We ran HSE06 ΔSCF on an O atom (bonded to 3 Al at 1.70 to 1.87 Å; 2.5 Å from the defect's centre; 3.1 Å into the amorphous Al2O3 from the interface) at an O vacancy (charge 0; 3.5 Å into the amorphous Al2O3 from the interface) in a stack of Al2O3 on (001)-oriented Ge (remark: atoms' shifts narrowly missed their lab check; one small model of the interface) and found that its E_B − ⟨E_B⟩ for O 1s (average taken inside the amorphous Al2O3 without the defect) is -0.65 eV. When Pd on Ga's site in CuAu-I ordered InGaAs2 (P-4m2) (an ordered alloy, in its lowest form at each charge) is calculated with hybrid DFT (HSE06) (remark: the spin is unsure; not checked against measurements), the charge-state transition level (+/0) referenced to the VBM is 0.01 eV, the shift per unit pressure of the (+1/0) defect level measured from the valence band edge, E_T − E_V is -5 meV/GPa and the d(E_C − E_T)/dp, +1/0 level is 109 meV/GPa. When a Ga atom (with a share of the trapped electrons; neighbours O at 1.95, 1.96, 1.97 and 2.01 Å; nearest metal Ga at 2.50 Å; 1.85 Å from the defect) at an O vacancy (charge 0; the missing O was bonded to 4 Ga; nearest metals Ga at 1.9 Å, Ga at 1.9 Å, Ga at 2.4 Å, Ga at 2.8 Å and Ga at 3.1 Å) in In-Ga-O in the amorphous phase (In:Ga at. ratio 1:5) is calculated with r2SCAN ΔSCF (remark: not checked against measurements; a learned potential made the glass; includes a lasting rearrangement of the glass), the Ga 2p core-level shift (CLS) from the mean Ga binding energy in the pristine film is -0.81 eV. When the Li-Cu pair (Li_{Zn}–Cu_{Zn}) in zincite (OZn) (charge 0, spin 1, about Cs symmetry, nucleus: Zn with 4 O at 1.96 to 1.97 Å, 3.21 Å from the atom with the most spin, mean of 2 alike) is calculated with PBEsol on HSE06 geometries (remark: the isotropic part lacks core polarization), the ⁶⁷Zn isotropic hyperfine interaction A_iso is -4.33 MHz and the ⁶⁷Zn anisotropic hyperfine constant b (A∥ = a + 2b) is -0.56 MHz. We ran transition-state theory on r2SCAN+rVV10 on one Xe atom in Si28B24N54C8H10 model of amorphous SiBCN with 8 at.% hydrogen (at one cell's bottleneck, in a ring of 4 Si, 4 B, 2 C and 6 N atoms, centred 1.2 Å from the nearest atom of the undisturbed glass, closest contact Xe to H 2.65 Å) (remark: not checked against measurements; the glass is a bond-switching model; bonds of the glass change; uncertain by an order of magnitude or more; a real film may be far more permeable) and found that its log10 permeability coefficient (mol m⁻¹ s⁻¹ Pa⁻¹) for that cell at 25 °C, dilute gas is -71.4, its log10 permeability coefficient (mol m⁻¹ s⁻¹ Pa⁻¹) for that cell at 200 °C, dilute gas is -50.4 and its log10 permeability coefficient (mol m⁻¹ s⁻¹ Pa⁻¹) for that cell at 400 °C, dilute gas is -39.7. We ran DFT (r2SCAN) on Cr at the Zr position (Cr_{Zr}) in monoclinic O2Zr (charge +2, atom: O with 1 Cr at 1.67 Å and 2 Zr at 2.40 to 2.47 Å, 1.7 Å from the defect) (remark: metastable, as the same atoms form a lower defect; the ground state's spin is unsure) and found that its ground-state Bader charge of O is -0.91 e and its shift in the QTAIM atomic charge of O from its value in the defect-free crystal is 0.39 e. We ran HSE06 on r2SCAN geometries on an H atom (neighbours Ga at 1.53 Å (which has 3 O), Zn at 2.08 Å (3 O); nearest O at 2.12 and 2.71 Å) at an O vacancy with one H 3.9 Å away (charge 0; as H on metal; the missing O was bonded to 1 In, 2 Ga and 1 Zn; the metals nearest to the vacant site are In at 2.0 Å, Zn at 2.3 Å, Zn at 2.4 Å, In at 2.6 Å and Zn at 3.5 Å) in InGaZnO4 in a low-density amorphous state at 5.24 g/cm³ (remark: a learned potential made the glass; it may ionize in a larger cell; this form is never the stable one in HSE06) and found that its integrated s spin density within the atom's PAW sphere is 0.002 electrons. We ran PBE0-D3(BJ)/SMD//B3LYP-D4 with no outer waters on the ligand substitution [Zr(OH)2(H2O)6]²⁺ + C4H6O5 ⇄ [Zr(C4H4O5)(H2O)5]²⁺ + 3 H2O in aqueous medium (ligand, in any protonation state: L-malate) (remark: not checked against measurements, and ωB97M-V/SMD's mean absolute error on binding constants is 9.3 log units) and found that its log K_eq at 25 °C is 9.6. We ran PBEsol ΔSCF on r2SCAN geometries on an O atom (bonded to 2 Hf at 2.05 to 2.14 Å and 1 Ti at 2.06 Å; 2.8 Å from the defect's centre; 2.1 Å into the amorphous HfO2 from the electrode's outer plane) at an N vacancy (in the electrode's outer plane against the amorphous HfO2) in a stack of a-HfO2/a-SiO2 between TiN(001) electrodes with 1.7 extra O atoms per nm² (remark: atoms' shifts narrowly missed their lab check; one small model of the interface; the stack has a lower, rebuilt form) and found that its change in the same atom's O 1s binding energy on introducing the defect is 0.11 eV, its O 1s ΔBE, initial-state part (with defect minus without, same atom) is 0.15 eV and its final-state relaxation contribution to the O 1s BE shift vs. the same atom with no defect is -0.04 eV. We ran DD-PBE0 on HSE06 geometries on Ru at the Al position (Ru_{Al}) in wurtzite AlN (q = +2, S = 1/2, approximate Cs symmetry) and found that its integrated spin density summed over all Al sites is 0.06 electrons, its integrated spin density summed over all N sites is 0.26 electrons and its integrated spin density summed over all Ru sites is 0.68 electrons. When diffusion of the pair of substitutional S and a vacancy on Si sites along the (101) twin boundary in C54 TiSi2 (conventional cell with a the shortest and c the longest edge) is calculated with DFT (PBEsol) (remark: not checked against measurements), the E_segr vs the same defect in bulk TiSi2 (<0 = bound) is -1.22 eV. When the complex of two tantalum atoms replacing two copper atoms in Cu (Fm-3m, #225) (108-atom host supercell) is calculated with RPBE on rescaled r2SCAN geometries (remark: not checked against measurements; the interaction reaches far, so further shells and periodic images may matter; only an order of magnitude, with no vibrational entropy), the base-10 logarithm of the mass-action constant for pair formation at 100 °C (dilute solution, concentrations per host atom) is 4.9 and the base-10 logarithm of the mass-action constant for pair formation at 400 °C (dilute solution, concentrations per host atom) is 3.2. We ran transition-state theory on r2SCAN+rVV10 on the reaction Si-H + H2 → Si-H + H2 of one molecule with one Si-H bond in amorphous hydrogenated silicon-rich nitride (SiN:H) with 13 atomic percent hydrogen (simulation cell Si52N56H16) (at one 1.48 Å Si–H bond selected for a low product energy, attacked Si coordinated by 2 H and 2 N, leaving H by 1 Si) (remark: not checked against measurements; the glass is a bond-switching model; other bonds change too; no tunnelling or back reaction) and found that its log₁₀ A (pre-exponential factor A in s⁻¹, with zero-point correction, 900 °C) is 11.5. When an adsorbed silicon atom on the Si-terminated surface of (001)-oriented C11b MoSi2 (lowest-energy termination, no surface reconstruction) is calculated with DFT (PBEsol) (remark: not checked against measurements; this ideal face wouldn't be stable in equilibrium; may not be converged with the cell's size), the effective formation energy (stoichiometric bulk reference, 300 °C) is -0.42 eV. We ran r2SCAN+rVV10 on the reaction C=C + HCl → C(Cl)-CH of one molecule with one C=C bond in hydrogenated amorphous carbon (a-C:H) with 36% H (modelled as C96H54) (at one 1.34 Å bond picked for a low transition state, with the attacked C bonded to 3 C, and the double bond's other C to 1 H and 2 C at angles of 119° and 126° to the bond, before the molecule comes) (remark: the glass is a bond-switching model) and found that its net atomic charge on the attacked C (Bader) is 0.14 e and its q_Bader of the double bond's other C is -0.26 e. We ran DFT (LDA) on a 6-layer stack of WS2 in AbA BcB AbA BcB CaC AbA stacking (sites lettered from the bottom, anions in capitals) (remark: not checked against measurements) and found that its change in average atomic-site electrostatic potential from layer 1 to layer 2 (numbered from the bottom up) is -65.9 mV, its change in average atomic-site electrostatic potential from layer 2 to layer 3 (numbered from the bottom up) is 76.7 mV, its change in average atomic-site electrostatic potential from layer 3 to layer 4 (numbered from the bottom up) is -77.9 mV, its change in average atomic-site electrostatic potential from layer 4 to layer 5 (numbered from the bottom up) is -78.6 mV and its change in average atomic-site electrostatic potential from layer 5 to layer 6 (numbered from the bottom up) is -91.4 mV. We ran ωB97M-V//r2SCAN+rVV10 on the reaction Al(OiPr)2* + F* → AlF(OiPr)2(g) at the added Al atom (originally bonded to 5 F) on α-AlF3(01-12) with one added AlF3 unit (1.92 nm² cell) (remark: not checked against measurements) and found that its desorption energy of the volatile etch product is 4.63 eV. We ran DFT (r2SCAN) on substitutional Ga on the Si site near the interface of Si3N4 on the polar faces of GaN (2.6 Å from the Ga-face GaN (0001) interface (interface 1) into the amorphous Si3N4, bonded to 4 N) (remark: one site in one model; shallow levels aren't counted; the defect moves or rebonds away from this site) and found that its stable charge state q at E_F = E_V (GaN) is 0.00 e and its stable charge q at the GaN conduction-band edge Fermi level position is -1 e. We ran r2SCAN+rVV10 on a short-circuited Mo(110)/Hf0.5Zr0.5O2(001)/Mo(110) capacitor with a polar Pca2_1 film (8 cation planes thick, ordered alloy, bcc Mo strained to fit the film, abrupt single-domain model, polarization counted from cubic fluorite, with W in place of the metal of the electrode's first plane at its top interface, polarized away from the top interface, planes counted from the interface that the polarization points away from) (remark: not checked against measurements) and found that its LDOS at E_F (cation plane 1) is 0.092 per eV per cation, its LDOS at E_F (cation plane 2) is 0.0062 per eV per cation, its LDOS at E_F (cation plane 3) is 0.00030 per eV per cation, its LDOS at E_F (cation plane 4) is 2.5e-05 per eV per cation, its LDOS at E_F (cation plane 5) is 4.2e-05 per eV per cation and its LDOS at E_F (cation plane 6) is 0.00060 per eV per cation. When Hf substituting for Si near the interface of orthorhombic-phase Hf0.5Zr0.5O2(100) on amorphous SiO2 (z = 6.0 Å into a-SiO2 (z = 0 at interface 2), bonding neighbors: 4 O) is calculated with hybrid DFT (HSE06) (remark: one site in one model), the total spin magnetisation in charge state 0 is 0.00 Bohr magnetons, the closest-neighbor bond length of the Hf atom, to O, charge state 0 is 1.887 Å and the atomic charge of Hf in the intrinsic atomic orbital basis, charge state 0 is 1.65 e. When an O atom (bonded to 2 Ga and 1 Zn at 1.83 to 1.94 Å) (the higher in coupling of 2 such) in Ga-Zn-O in the amorphous phase (Ga:Zn at. ratio 2:1) (quenched sample no. 3, free of defects) is calculated with r2SCAN with semicore states (remark: such values missed their lab check; a learned potential made the glass), the ¹⁷O quadrupole coupling constant (C_Q) is 6.08 MHz. We ran PBE0-D3(BJ)/SMD//B3LYP-D4 with no outer waters on the aqueous conversion of [Ru(NH3)6(H2O)]⁴⁺ (capped trigonal prismatic, singlet) to [Ru(NH3)6]⁴⁺ (octahedral, triplet) (balancing H2O in the liquid state) (remark: not checked against measurements) and found that its standard free energy change ΔG° at 25 °C is -5.3 kJ/mol. We ran hybrid DFT (HSE06) on the F-Pt pair (F_{i}–Pt_{Si}) in diamond cubic Si (Fd-3m, #227) (N↑ − N↓ equivalent to 0 μB at q = +1 and 1 μB at q = 0, higher-lying local minimum at q = +1) and found that its total mass-weighted distortion ΔQ (+1/0) is 1.62 amu^½ Å and its max. atomic displacement, +1/0 is 0.10 Å. We ran DFT (r2SCAN) on solute La atoms in Al2Au (Fm-3m, #225) (chemical-potential range limited by precipitation of the pure elements or by vacancies forming spontaneously, without other compounds as competing phases) (remark: this method missed its lab check; this route is in doubt) and found that its equilibrium E_a for Al-vacancy-assisted diffusion from the ground-state site, Au-rich is 0.77 eV and its equilibrium activation energy for diffusion by the Al vacancy mechanism, relative to its most stable site (Al-rich limit) is 1.49 eV.